Simulation summary

Task: estimate the r2SCAN result for InAl2Sb2As (P3m1) (at 6 GPa).
Answer: m_h* (harmonic average over directions) 0.192 mₑ

Q: What does PBE+D3(BJ) give for Ga2PAs (Cm, No. 8)?
A: The m_h* (harmonic average over directions) is 0.152 mₑ.

Measurements on unstrained SiC (4H, P63mc) find a hole mass of 1 m_e (300 K).
Q: What does rSCAN give for 2H-SiC (P63mc, No. 186) (under uniaxial strain of -1.5% in the [0001] direction)?
A: The m_h* (harmonic average over directions) is 0.584 mₑ.

Task: estimate the PBE result for Mg5CdO6 (C2/m, No. 12) (under biaxial strain of +1.5% in the (001) plane) (remark: doubtful).
Answer: m_h* (harmonic average over directions) 1.288 mₑ

Q: What does LDA give for CdSnO2 (Imma, No. 74)?
A: The m_h* (harmonic average over directions) is 0.443 mₑ.

Q: What does PBE+U give for SrAl2SnO6 (Imm2, No. 44)?
A: The m_h* (harmonic average over directions) is 1.332 mₑ.

Q: What does PBE+D3(BJ) give for WMo3S8 (Imm2) (-0.8% biaxial strain in the (010) plane)?
A: The m_h* (harmonic average over directions) is 0.734 mₑ, the strain energy E_s is 2.220 meV atom⁻¹ and the average in-plane normal stress (+ tensile, − compressive) is -2.375 GPa.

Task: estimate the r2SCAN result for CdMg2ZnS3Se (Cm, No. 8).
Answer: m_h* (harmonic average over directions) 0.556 mₑ

Q: What does PBEsol give for Sc4InAl2GaN8 (P2/m) (+1% uniaxial strain along [010])?
A: The m_h* (harmonic average over directions) is 0.313 mₑ, the strain energy E_s is 1.229 meV atom⁻¹ and the axial stress under uniaxial loading (tensile positive) is 3.744 GPa.

Q: What does PBEsol give for Sn3Ge3Si6N16 (P1, No. 1) (under biaxial strain of -1.5% in the (010) plane) (remark: doubtful)?
A: The m_h* (harmonic average over directions) is 1.556 mₑ.

Q: What does AM05 give for Ca2BiNbO6 (Amm2, No. 38) (remark: doubtful)?
A: The m_h* (harmonic average over directions) is 1.814 mₑ.

Task: estimate the PBE result for w-BN (under uniaxial strain of +1.5% in the [0001] direction).
Answer: m_h* (harmonic average over directions) 0.686 mₑ, strain energy E_s 4.050 meV atom⁻¹ and axial stress under uniaxial loading (tensile positive) 14.19 GPa

Q: What does PBE+D3 give for RbPbI2Br (P4/mmm, No. 123) (at p = 3 GPa)?
A: The m_h* (harmonic average over directions) is 0.054 mₑ.

Task: estimate the LDA result for Al4P3As (I-42m) (-0.5% biaxial strain in the (001) plane).
Answer: m_h* (harmonic average over directions) 0.328 mₑ, strain energy E_s 0.417 meV atom⁻¹ and average in-plane normal stress (+ tensile, − compressive) -0.654 GPa

Task: estimate the PBE+D3 result for Ca5ZnO6 (P-6m2, No. 187) (under biaxial strain of +1.5% in the (0001) plane).
Answer: m_h* (harmonic average over directions) 3.329 mₑ

Q: What does r2SCAN give for Hf2SnSiO8 (Imm2, No. 44)?
A: The m_h* (harmonic average over directions) is 1.914 mₑ and the total-energy difference E − E(ordered Cmm2) is -8.126 meV atom⁻¹.

Q: What does PBEsol give for BaCdW2O8 (I-4, No. 82) (remark: doubtful)?
A: The m_h* (harmonic average over directions) is 2.331 mₑ.

Q: What does r2SCAN give for Al4Ga3As7 (R3m, No. 160)?
A: The m_h* (harmonic average over directions) is 0.200 mₑ.

Q: What does PBE give for TiSiO4 (C2221) (on the lattice of GeSiO4)?
A: The m_h* (harmonic average over directions) is 2.801 mₑ.

Q: What does vdW-DF-C09 give for CsKTeCl6 (F-43m, No. 216) (under biaxial strain of +4.5% in the (111) plane, other dimensions fixed)?
A: The m_h* (harmonic average over directions) is 1.893 mₑ, the strain energy E_s is 16.17 meV atom⁻¹ and the average in-plane normal stress (+ tensile, − compressive) is 1.782 GPa.

Task: estimate the r2SCAN result for HgSO4 (F-43m, No. 216) (remark: doubtful).
Answer: m_h* (harmonic average over directions) 7.090 mₑ

Task: estimate the PBEsol result for KYTiO4 (P4/nmm, No. 129) (remark: doubtful).
Answer: m_h* (harmonic average over directions) 2.286 mₑ

Q: What does PBEsol give for Sc2AlGaN4 (P3m1, No. 156)?
A: The m_h* (harmonic average over directions) is 4.195 mₑ.

Task: estimate the LDA result for ScBi2GaO6 (R-3, No. 148) (under biaxial strain of -2% in the (0001) plane).
Answer: m_h* (harmonic average over directions) 1.542 mₑ